At the EAM (force field) level, PtAuAg2 (P-6m2) shows a single-crystal elastic constant C44 of 28.65 GPa, a Poisson's ratio (Hill) of 0.377, a longitudinal acoustic velocity (polycrystalline average) of 3.675 km/s, a speed of sound (shear waves, polycrystal) of 1.631 km/s and a θ_D^el of 217.0 K. At the MACE-MPA-0 (machine-learned potential) level, ScIn4N5 (I4/m, #87) shows a single-crystal elastic constant C44 of 109.7 GPa, a Poisson's ratio (Hill) of 0.273, a longitudinal acoustic velocity (polycrystalline average) of 6.284 km/s, a speed of sound (shear waves, polycrystal) of 3.511 km/s and a θ_D^el of 498.7 K. According to PET-OMat-S (machine-learned potential), NiB4 (R-3m) has a single-crystal elastic constant C44 of 184.5 GPa, a Poisson's ratio (Hill) of 0.236, a longitudinal acoustic velocity (polycrystalline average) of 9.819 km/s, a speed of sound (shear waves, polycrystal) of 5.773 km/s and a θ_D^el of 982.2 K. At the r²SCAN level, Ti4NiGe3 (I4/mcm, #140) (remark: doubtful) shows a single-crystal elastic constant C44 of 29.29 GPa, a Poisson's ratio (Hill) of 0.320, a longitudinal acoustic velocity (polycrystalline average) of 5.843 km/s, a speed of sound (shear waves, polycrystal) of 3.005 km/s and a θ_D^el of 406.0 K. At the MACE-MPA-0 (machine-learned potential) level, Ti2Ni2Zn3 (R-3m) shows a single-crystal elastic constant C44 of 22.17 GPa, a Poisson's ratio (Hill) of 0.385, a longitudinal acoustic velocity (polycrystalline average) of 4.727 km/s, a speed of sound (shear waves, polycrystal) of 2.047 km/s and a θ_D^el of 284.2 K. According to PET-OMat-S (machine-learned potential), ZrNbMn4 (P-3m1, #164) has a single-crystal elastic constant C44 of 46.59 GPa, a Poisson's ratio (Hill) of 0.380, a longitudinal acoustic velocity (polycrystalline average) of 5.399 km/s, a speed of sound (shear waves, polycrystal) of 2.379 km/s and a θ_D^el of 333.5 K. According to vdW-DF-cx, KHI2 (I4/mcm) has a single-crystal elastic constant C44 of 3.17 GPa, a Poisson's ratio (Hill) of 0.290, a longitudinal acoustic velocity (polycrystalline average) of 2.324 km/s, a speed of sound (shear waves, polycrystal) of 1.264 km/s and a θ_D^el of 129.8 K. According to EAM (force field), CoPt8 (I4/mmm) has a single-crystal elastic constant C44 of 92.54 GPa, a Poisson's ratio (Hill) of 0.382, a longitudinal acoustic velocity (polycrystalline average) of 4.337 km/s, a speed of sound (shear waves, polycrystal) of 1.894 km/s and a θ_D^el of 260.8 K.